wurtzite beryllia (space group P6₃mc, hexagonal), gallium at the beryllium position, charge +1, no free-carrier scattering, 1e20 defects/cm³, averaged over directions | r2SCAN + T-matrix and Boltzmann transport (remark: this method missed its lab check on dopants that give free carriers; the defect's scattering is probably a little low) | κ_ph at T = 200 K 219 W m⁻¹ K⁻¹ | κ_ph at T = 400 K 140 W m⁻¹ K⁻¹ | κ_ph at T = 600 K 97.7 W m⁻¹ K⁻¹
intermediate in the aqueous cleavage of the Si-O bond of Si(OH)-O at a bridgehead of the cage Si(OSiH2O)3SiH (a cluster model of SiO2) by F⁻, 3 further explicit waters, etchant at 1 mol/L, associative path; at this point: adduct | ωB97M-V/SMD//B3LYP-D4 | Wiberg bond index of the Si–O bond to the leaving group 0.51 | intrinsic atomic orbital partial charge on the central silicon atom 1.90 e | q_IAO(leaving O) -1.01 e | Si–F Wiberg index for the newly created bond 0.49
Al (space group Fm-3m), in compression along [100], other stresses relaxed | r2SCAN meta-GGA | volumetric strain (expansion positive) under 0.8% compressive strain -0.3 % | volumetric strain (expansion positive) under 2% compressive strain -0.7 % | volumetric strain (expansion positive) under 4% compressive strain -1.2 % | volumetric strain (expansion positive) under 6% compressive strain -1.6 % | volumetric strain (expansion positive) under 8% compressive strain -1.8 % | volumetric strain (expansion positive) under 10% compressive strain -2.0 %
bare InN(101̄0), reaction Ga (adatom) + In (top layer) → Ga (top layer) + In (adatom) (incorporation of an adatom), 1.61 nm² cell | RPBE//r2SCAN+rVV10 (remark: not checked against measurements) | incorporation energy, with negative values meaning that incorporation is favored -1.27 eV
bond scission in a free Mo(CO)₄(PH₃) molecule to form Mo(CO)₃(PH₃) and CO | ωB97M-V//ωB97X-D3(BJ) (remark: not checked against measurements) | BDE(0 K) 1.53 eV
gas-phase reaction GaH3 + NH3 → GaH2(NH2) + H2 | transition-state theory on PBE0-D3(BJ) (remark: not checked against measurements; the barrier from the reactants' complex may be much higher) | log10 of the effective first-order rate constant in s⁻¹ for 100 Pa of coreactant at 200 °C -2.7 | log10 of the effective first-order rate constant in s⁻¹ for 100 Pa of coreactant at 300 °C -1.6 | log10 of the effective first-order rate constant in s⁻¹ for 100 Pa of coreactant at 400 °C -0.8
first intermediate of Si-N bond cleavage by HF in the silicon nitride cluster model Si(NHSiH₃)(NH₂)₂-NHSiH₃ in water, 3 further explicit waters, etchant at 1 mol/L, associative path; at this point: adduct | B3LYP-D4/C-PCM | silicon–nitrogen separation along the bond to the leaving group 1.742 Å | internuclear separation R(Si–F) of the new bond 1.738 Å | entering group–reaction centre–leaving group bond angle 91 deg
siloxane-bridged α-quartz SiO₂(0001) with 4.9 HCl/nm² adsorbed on the bare surface, 1.44 nm² cell | r2SCAN+rVV10 (remark: a rebuilt layer, which a real surface needn't reach; from a provisional projection) | baseline mean ICOHP per surviving O–Si back bond, prior to modification, surface O that goes on to bond 1 added H -9.01 eV | back-bond strength as mean ICOHP after modification, intact O–Si bonds of surface O bonded to 1 added H -9.20 eV
Co(iPr-amd)2 adsorbed on Co/Si-terminated CoSi(100), iPr-amd: N,N'-diisopropylacetamidinate | optB88-vdW//rev-vdW-DF2 (remark: the same calculation in rev-vdW-DF2 missed its lab check; close to its periodic image, so may depend on the cell's size) | E_ads (negative if bound) -4.43 eV | ΔE_f [Co(s), CH₄(g), NH₃(g), H₂(g) reference] 10.46 eV
bare Ru(0001), reaction [C3H8N]* + Hf(NMe2)4 → NMe2* + [C3H8N]Hf(NMe2)3* (Hf(NMe2)4 = tetrakis(dimethylamido)hafnium) at a full inhibitor layer of trimethylamine (bound by NMe3 → C3H8N* + ½ H2; 3.2 per nm²), less one molecule per cell,, 1.57 nm² cell, gas at 10 Pa | transition-state theory on rev-vdW-DF2//r2SCAN+rVV10 (remark: not checked against measurements; from a constrained structure, not a true saddle; with estimated vibrations) | common logarithm of the forward reaction rate coefficient (per second, from the adsorbed state) at 250 °C -0.8
wurtzite AlN co-doped with Sr (8.33% of cation sites) and Si (8.33% of cation sites), stress-free, one quasi-random Al40Sr4Si4N48 cell | r2SCAN meta-GGA | longitudinal wave velocity along the c axis at constant electric displacement 10.04 km/s
amorphous form of InGaZnO₄, O atom (bonded to 1 In, 1 Ga and 2 Zn; to 2 In, 1 Ga and 2 Zn without the defect; 3.16 Å from the defect) at an O vacancy (charge 0; the missing O was bonded to 2 In, 1 Ga and 1 Zn; nearest metals In at 2.0 Å, In at 2.1 Å, Ga at 2.4 Å, Zn at 2.4 Å and In at 3.2 Å) | r2SCAN meta-GGA (remark: not checked against measurements; a learned potential made the glass; with the core hole its sign may differ) | initial-state oxygen 1s core-electron binding energy minus its mean value in the film without defects -0.46 eV | O 1s BE shift (initial state only, same atom, defective minus pristine) -0.20 eV
clean (1̄11) face of ZrO₂ in the monoclinic phase, Cl atom (bonded to 2 Zr of the surface) of the adsorbed product of the step HfCl4 → HfCl3* + Cl*, coverage 0.75 per nm² | r2SCAN ΔSCF on r2SCAN+rVV10 geometries (remark: not checked against measurements; the product may have lower forms) | Cl 2p3/2 XPS chemical shift referenced to the Cl atom bonded to Hf in the free HfCl₄ molecule -2.97 eV | initial-state term of ΔE_B(Cl 2p3/2) relative to Cl attached to Hf in HfCl₄ gas -1.50 eV | final-state contribution to the Cl 2p3/2 core-level shift relative to Cl bonded to Hf in gas-phase HfCl₄ -1.47 eV
rhombohedral yttrium oxyfluoride (space group R3̄m, rhombohedral), phosphorus at the fluorine position | r2SCAN meta-GGA | minimum P–O interatomic distance in charge state 0 1.81 Å | displacement of P from the lattice site in charge state 0 0.83 Å | minimum P–Y interatomic distance in charge state -1 2.56 Å | displacement of P from the lattice site in charge state -1 0.12 Å | minimum P–Y interatomic distance in charge state -2 2.51 Å | displacement of P from the lattice site in charge state -2 0.10 Å
polar orthorhombic ZrO₂ (S.G. 29, Pca21), 6.25% O site vacancies, uncompensated, stress-free, Zr32O60 cell, uniform polarization reversal through the tetragonal structure | r2SCAN+rVV10 (remark: not checked against measurements; probably an upper bound) | barrier height for polarization switching 43.0 meV per formula unit
monoclinic hafnia, ruthenium at the hafnium position, charge -3, spin 1/2, about C1 symmetry, nucleus: Hf with 7 O at 2.07 to 2.33 Å and 1 Ru at 2.67 Å, 2.67 Å from the atom with the most spin | DD-PBE0 on HSE06 geometries (remark: hardly checked against measurements for such a metal; this charge is never the stable one; the isotropic part lacks core polarization) | isotropic hyperfine coupling constant of ¹⁷⁷Hf -4.25 MHz | ¹⁷⁷Hf dipolar HFC A_dip (A∥ = A_iso + 2A_dip) -0.40 MHz
one extra H2O molecule (intact or dissociated into two OH groups) in amorphous In-Ga-Zn-O (In:Ga:Zn = 1:1:2), at a site beside a void where it rests at charge 0 as two hydroxyls, with O bonded to Ga at 1.89 Å, Zn at 2.05 Å, and O bonded to Ga at 1.91 Å, In at 2.11 Å | DD-PBE0 (remark: a learned potential made the glass; not checked against measurements, and a related check on crystals missed; one site in one model; includes a lasting rearrangement of the glass) | ΔE(molecule → 2 OH) -0.26 eV
amorphous In-Ga-Zn oxide (In:Ga:Zn = 3:1:1), In atom (bonded to 5 O; 3.89 Å from the defect) at interstitial H (charge +1; as a hydroxyl; nearest metals In at 2.6 Å, In at 2.7 Å, Zn at 2.9 Å, In at 2.9 Å and In at 3.1 Å) | r2SCAN meta-GGA (remark: such values missed their lab check, which had only other elements; a learned potential made the glass) | C_Q(¹¹⁵In) -200 MHz | electric field gradient asymmetry parameter 0.68
MoF5 adsorbed on Mo(321) | detailed balance with unit sticking on optB88-vdW//rev-vdW-DF2 (remark: the same calculation in rev-vdW-DF2 missed its lab check on binding energies; some starts fell apart, so it may be short-lived) | log10(k_des/s⁻¹) at 200 °C -31.7 | log10(k_des/s⁻¹) at 300 °C -23.0 | log10(k_des/s⁻¹) at 400 °C -16.8
In₃Ni₂ (space group P3̄m1, trigonal) | r2SCAN + SOC (remark: not checked against measurements) | S_F, summed over both spins 20.9 Å⁻² | Fermi velocity averaged over the Fermi surface 7.93 ×10⁵ m/s | DOS at E_F 0.316 states/(eV atom)
As in place of one Ir atom 0.7 Å below the stepped Ir(211) surface, As relaxes off the site | rev-vdW-DF2 (remark: metastable, as the impurity lies lower away from the site) | signed vertical distance of As above the clean slab's top atoms 0.26 Å | off-site displacement of As 1.20 Å | nearest-neighbor As–Ir distance 2.51 Å | partial charge on As from Bader analysis 0.30 e | maximum host-atom displacement 0.19 Å
amorphous phase of In-Ga-Zn-O with 1:2:1 cation stoichiometry, random O atom, defect-free | r2SCAN with half a core hole (remark: such values missed their lab check; a learned potential made the glass) | center of gravity of the O K-edge absorption spectrum between 528 and 548 eV (broadened by 1 eV, calibrated against the measured peak of ZnO, highest of 32 sites) 539.57 eV | 1-standard-deviation spread in the center of gravity of the O K-edge absorption spectrum over 32 sites 0.32 eV | centre of gravity of the oxygen K-edge absorption spectrum in the range 528–548 eV (broadened by 1 eV, calibrated to the experimental ZnO peak), mean for the 3 sites with 2 Ga and 1 Zn nearest neighbours 539.09 eV | centre of gravity of the oxygen K-edge absorption spectrum in the range 528–548 eV (broadened by 1 eV, calibrated to the experimental ZnO peak), mean for the 4 sites with 2 In and 1 Ga nearest neighbours 538.76 eV | O K-edge NEXAFS centroid position (528 to 548 eV, broadened by 1 eV, energy axis calibrated on the experimental ZnO peak, mean of the 4 absorbing sites with a first coordination shell of 2 In, 1 Ga and 1 Zn) 538.98 eV | centre of gravity of the oxygen K-edge absorption spectrum in the range 528–548 eV (broadened by 1 eV, calibrated to the experimental ZnO peak), mean for the 5 sites with 1 In and 2 Ga nearest neighbours 538.89 eV
Cl-passivated Si(001)-(2×1) with −1.5% biaxial in-plane strain, reaction C (second layer) + Si (top layer) → C (top layer) + Si (second layer) (direct exchange between the top two layers; the two bonded atoms swap places directly, with no adatom or vacancy to help), 2.29 nm² cell | r2SCAN+rVV10 (remark: not checked against measurements) | energy of the products relative to the reactants 1.43 eV
clean hexagonal La₂O₃(0001) surface, reaction La(HCOO)* + HCOOH(g) → La(HCOO)2* + H* (on O) at a top La atom (originally bonded to 6 O), 1.20 nm² cell | r2SCAN+rVV10 (remark: not checked against measurements) | reaction energy ΔE for taking up the ligand -2.22 eV